At the HSE06 level, a neutral tellurium vacancy (V(Te)) in PbTe2 in No. 205 (24-atom host supercell) shows a calculated widest gap near the Fermi level of 0.707 eV and a calculated gap between filled and empty levels of 0.707 eV. At the mBJ level, a neutral xenon interstitial (Xe(i)) in RbCdGeAs2 in No. 2 (40-atom host supercell) shows a calculated widest gap near the Fermi level of 1.290 eV and a calculated gap between filled and empty levels of 1.290 eV. According to HSE06, gallium replacing silicon (Ga(Si)) (site 2 of 4) in Ge2Si in No. 8 (dopant: Ga, 12.5%) has a calculated widest gap near the Fermi level of 0.528 eV and a calculated gap between filled and empty levels of 0.000 eV. According to r2SCAN, scandium replacing lanthanum (Sc(La)) in LaIrH6 in No. 166 (1/4 substitution) has a calculated widest gap near the Fermi level of 2.640 eV and a calculated gap between filled and empty levels of 2.640 eV.